r2SCAN+rVV10 gives an F atom (bonded to 2 La of the surface) of reacted F2 (split into 2 × F (on La)) on clean (0001) surface of hexagonal La2O3 (coverage 0.83 per nm²) (remark: other products may be lower) a smallest r(F–La) to a substrate atom of 2.33 Å, a longest F–La bond length to the surface of 2.38 Å and a z − z(top heavy atom of the adsorbate-free surface) of 0.7 Å.